FrGaO2 (space group I-42d) by r²SCAN0 → theoretical smallest direct gap 5.893 eV
Mg3ZnO4 (space group Imm2), under 8 GPa by HSE06 hybrid DFT → theoretical smallest direct gap 4.823 eV